We ran r²SCAN on Hf1 Si7 W4 (Amm2) (at 4 GPa) and found that its cell parameter a is 9.127 Å, its b-axis length is 4.578 Å, its length of lattice vector c is 8.080 Å, its mass density is 10.92 g/cm^3, its ⟨d_NN⟩ is 2.582 Å and its average Hf-site bond length (10 nearest neighbors) is 2.700 Å.
When Ce1 Cs1 O2 (P4/mmm) (-1% uniaxial strain parallel to [001]) is calculated with LDA, the V/N is 21 Å³ per atom.